Computed values

crystal & symmetry & functional & lowest Γ-point phonon frequency excluding acoustic modes (imaginary reported as negative) [cm-1] \\
\hline
SrCaTiO4 & Cmcm & MACE-MPA-0 (machine-learned potential) & -118.5 \\
YAl$_{6}$BN$_{8}$ & #156 & PET-OMat-S (machine-learned potential) & 22.52 \\
NiCuPTe$_{2}$ & #36 & MACE-MPA-0 (machine-learned potential) & 20.32 \\
Ti$_{10}$Mn$_{8}$FeCu & #139 & DFT (PBEsol) & 53.05 \\
CsZn4P2As & P4/mmm & DFT (LDA) & 38.78 \\
Sr$_{2}$Rh$_{2}$GeSi & #99 & DFT (PBEsol) & 96.50 \\
C7H5Cl2NO2 & P-1 & rVV10 & 35.50 \\
VPt$_{2}$SSe$_{5}$ & #156 & r²SCAN+rVV10 & 18.05 \\